Simulation summary

hafnium dioxide (#29), (La_Hf–Ta_Hf) defect complex, charge -3, spin 1/2, about C1 symmetry, nucleus: Hf with 7 O at 2.07 to 2.50 Å, 3.05 Å from the atom with the most spin
functional: HSE06 hybrid DFT
remark: hardly checked against measurements for such a metal; the electron may be partly the host's own; the isotropic part lacks core polarization
¹⁷⁷Hf HFC principal value A_ii (lowest in magnitude): 23.6 MHz
principal component of A(¹⁷⁷Hf) with the second-largest magnitude: 28.1 MHz
largest-magnitude principal value of the ¹⁷⁷Hf hyperfine tensor: 38.8 MHz